AlGa5PSb5 (space group P1), neutral phosphorus-on-gallium antisite defect (PGa) (site 3 of 5), vs. pure elements, 24 atoms/cell
functional: r2SCAN+SOC
defect formation energy: 2.07 eV